| crystal | space group | system | method | result |
|---|---|---|---|---|
| CdGa4Sb4S | #8 | - | r2SCAN+rVV10 | bulk modulus 56 GPa |
| Cr2B3 | Cmcm | (131) surface | r2SCAN | work function 4.96 eV |